Computed values

O_i near the a-SiO2/a-InGaZnO4 interface (1.8 Å into the amorphous InGaZnO4 from interface 1, bonded to 1 In + 1 Si + 1 Zn at charge +2, bonded to 1 In + 1 Si + 1 Zn at charge -2) was studied in HSE06 (remark: one site in one model; the defect moves or rebonds away from this site; not converged with the cell's size; this method missed its lab check), where its transition level above valence band of amorphous InGaZnO4 (+1/0) equals 1.65 eV, its transition level below conduction band of amorphous InGaZnO4 (+1/0) equals 0.97 eV, its transition level above valence band of amorphous SiO2 (+1/0) equals 2.06 eV and its transition level below conduction band of amorphous SiO2 (+1/0) equals 5.42 eV.
Within HSE06 on r2SCAN geometries, an H atom (neighbours In at 1.80 Å (which has 4 O), In at 2.04 Å (5 O); nearest O at 2.51 and 2.78 Å) at an O vacancy holding two H (charge 0; as two H on metals; the missing O was bonded to 2 In and 1 Zn; nearest metals Zn at 2.0 Å, In at 2.2 Å, In at 2.5 Å, Zn at 2.7 Å and In at 3.5 Å) in amorphous In-Zn mixed oxide with a molar In-to-Zn ratio of 5:1 (remark: such values missed their lab check, which had only other elements; a learned potential made the glass; includes a lasting rearrangement of the glass) is found to have a quadrupole coupling C_Q of ²H of 0.076 MHz and a field-gradient asymmetry η of 0.06.
C on Si's site next to F on C's site in 4H-SiC (P63mc) (4H polytype, charge +2, Cs symmetry, atom: the defect's F, with 2 Si as neighbours) was studied in r2SCAN, where its bond angle Si-F-Si equals 125 degrees.
Within transition-state theory on RPBE, a single H adatom on Fe(100) (remark: the same calculation in r2SCAN+rVV10 missed its lab check on barriers; only a scale, as the barrier is under 3 kT) is found to have a rate per path of hopping in the easiest direction (100 °C) of 2.7e+12 s⁻¹, a rate per path of hopping in the easiest direction (250 °C) of 4.2e+12 s⁻¹ and a rate per path of hopping in the easiest direction (400 °C) of 5.6e+12 s⁻¹.
The S_O-H_i complex in monoclinic Ga2O3 (on the O site with 3 Ga neighbours at a mean 1.91 Å, net spin 0 μB at charge +3 and 1 μB at charge +2) was studied in HISS (remark: a lower electronic state was found; one charge is never the lowest (negative U); the pair isn't bound at some charges; one vibration describes it poorly; the host also self-traps holes; from an extrapolated curve; such barriers missed their lab check, and real ones can be far lower), where its Marcus capture barrier (hole capture at charge +2) equals 0.04 eV.
A surface Hf atom (bonded to 5 O and N, and to O of the adsorbate; 1.2 Å below the adsorbate-free surface's top heavy atom) beside reacted hexafluoroacetylacetone (enol) (split into C5HF6O2 (on Hf) and H (on O)) on aminated monoclinic HfO2(001) (bridging NH2: 3.8 nm⁻², bridging OH: 3.8 nm⁻²) (coverage 0.95 per nm²) was studied in r2SCAN+rVV10 (remark: the surface is metastable, as it has a lower form; other products may be lower), where its shortest bond length Hf-O equals 2.07 Å, its longest bond length Hf-O equals 2.26 Å, its bond length Hf-N equals 2.21 Å and its bond length Hf-O (to the adsorbate) equals 2.28 Å.
The Zr_Si-F_i complex in quartz (SiO2) (#154) (charge 0, spin 1/2, about C1 symmetry, nucleus: Zr with 4 O at 1.91 to 2.16 Å and 1 F at 2.07 Å, part of the defect, 2.16 Å from the atom with the most spin) was studied in r2SCAN on HSE06 geometries (remark: the sign means little, as η is near 1), where its quadrupole coupling eQVzz/h of ⁹¹Zr equals -31.3 MHz.
Within optB88-vdW//rev-vdW-DF2, the reaction HCOOH* → HCO* + OH* on Rh(111) precovered with 1.9 (MeCp) per nm² (1.57 nm² cell) (remark: the same calculation in rev-vdW-DF2 missed its lab check on clean surfaces' barriers) is found to have an activation barrier from the adsorbed reactant of 0.32 eV and a reverse activation barrier from the separately adsorbed products of 0.51 eV.
The reaction O-InMe(dmp)* + H2O → O-In(OH)(dmp)* + CH4 (co-reactant's ligand exchange; following O-H* + InMe2(dmp) → O-InMe(dmp)* + CH4; the grafted In is bonded to one O and one OH of the surface; dmp = 3-dimethylaminopropyl) on hydroxylated wurtzite ZnO(0001) with 5.6 bridging OH/nm² (1.08 nm² cell) was studied in RPBE//r2SCAN+rVV10 (remark: r2SCAN+rVV10 missed its lab check on barriers; a higher saddle may lie on the way; other bonds change too; the polar slab has an unscreened field; the reference surface relaxed to a lower form), where its activation barrier (from the adsorbed state) equals 0.89 eV, its transition-state energy (relative to the separated reactants) equals 0.48 eV, its reverse barrier (from the adsorbed products) equals 1.15 eV and its overall barrier (largest rise from any state to a later one, desorption included) equals 1.02 eV.
the post-reaction complex of the ligand exchange RuHCl3 + BH3 → RuH2Cl2 + BH2Cl in the gas phase (singlet) was studied in r2SCAN-D4//ωB97X-D3(BJ) (remark: not checked against measurements; a ground state's spin is unsure), where its enthalpy at 298 K relative to the separated reactants equals -140.5 kJ/mol.
Within rev-vdW-DF2, Ir(CH3NC(CH3)NCH2)(CO)2 adsorbed on Ir(111) precovered with 23.6 B per nm² (1.61 nm² cell) (remark: the surface itself rearranges; the search may have missed a lower arrangement of the layer) is found to have a net Bader charge on the adsorbate of -1.76 e, a work function change on adsorption of -1.06 eV and a highest harmonic wavenumber of the adsorbate of 3059 cm-1.
The ligand transfer F* + HCl → Cl* + HF, which hands Cl to a top Y atom (originally bonded to 8 F) on YF3(010) surface (1.66 nm² cell) was studied in transition-state theory on RPBE//r2SCAN+rVV10 (remark: r2SCAN+rVV10 missed its lab check on barriers; a lower path may exist), where its log10 of the rate of crossing the barrier in s⁻¹ (from the gas at 1 Torr, per free site, 150 °C) equals -5.0, its log10 of the rate of crossing the barrier in s⁻¹ (from the gas at 1 Torr, per free site, 250 °C) equals -3.7 and its log10 of the rate of crossing the barrier in s⁻¹ (from the gas at 1 Torr, per free site, 350 °C) equals -2.7.
An ordered monolayer of the sulfonic acid C10H5F17O3S (R-SO3H → RSO3* + H*, R = 1H,1H,2H,2H-perfluorodecyl, H* on a surface anion) on Al2O3(1-102) (α phase, clean surface) was studied in rev-vdW-DF2 (remark: not checked against measurements; a small difference, which magnifies errors), where its reaction energy per added molecule (on going from 2.05 to 2.74 per nm², negative if favourable) equals -3.9 eV and its reaction energy per added molecule (on going from 2.74 to 3.08 per nm², negative if favourable) equals -3.5 eV.
Within RPBE, a single Co adatom on two layers of pseudomorphic Zn on Cu(111) (remark: the same calculation in r2SCAN+rVV10 missed its lab check on metal adatoms; the added element's arrangement is assumed) is found to have an adsorption energy from the free atom (negative if bound) of -2.004 eV.
Within rev-vdW-DF2//r2SCAN+rVV10, the ligand transfer F* + AlCl(CH3)2 → Cl* + AlF(CH3)2, which hands Cl to a top Ga atom (originally bonded to 5 F; already with 2 Cl in place of as many F) on GaF3(01-12) (5-fold-coordinated site) (2.01 nm² cell) (remark: not checked against measurements; other bonds change too; the ligand ends on another atom) is found to have a reaction energy (from the separated reactants to the separated products) of -0.54 eV.
Within HSE06, Mn on Si's site in Si2N2O (Cmc21) (charge -1, spin 2, about C1 symmetry, nucleus: Si with 1 O at 1.62 Å and 3 N at 1.68 to 1.74 Å, 3.01 Å from the atom with the most spin) (remark: the isotropic part lacks core polarization) is found to have an isotropic ²⁹Si hyperfine coupling a of -6.96 MHz and an axial ²⁹Si hyperfine coupling b (A∥ = a + 2b) of -0.72 MHz.